sapphire (Al2O3), Ca atom occupying an Al lattice site (CaAl), charge +1, spin 1, about C1 symmetry, nucleus: Al with 6 O at 1.85 to 1.97 Å, 1.87 Å from the atom with the most spin by HSE06 (remark: the isotropic part lacks core polarization) -> isotropic ²⁷Al HFCC -5.95 MHz, ²⁷Al anisotropic hyperfine constant b (A∥ = a + 2b) 0.36 MHz
wurtzite AlN (space group P63mc), O on N's site next to Si on Al's site, charge -1, spin 1/2, about Cs symmetry, nucleus: Al with 4 N at 1.86 to 1.89 Å, 3.04 Å from the atom with the most spin, mean of 2 alike by PBEsol on HSE06 geometries (remark: the isotropic part lacks core polarization) -> isotropic ²⁷Al HFCC 26.8 MHz, ²⁷Al anisotropic hyperfine constant b (A∥ = a + 2b) 0.94 MHz